Simulation summary

TaAs in Pnma by DFT (PBEsol) => volume 17 Å³/atom
Ti6AlSn in P-3m1, 2 + 2 superlattice by SevenNet-0 (machine-learned potential) => bulk modulus 110 GPa
TiRhCu2Ni2 in P-4m2, 2 + 2 superlattice by DFT (PBEsol) => bulk modulus 211 GPa
InS in Pnnm by r2SCAN+D4 => formation energy -0.7 eV/atom [measured: formation enthalpy -138.1 kJ/mol, or -0.7157 eV/atom (298.15 K)]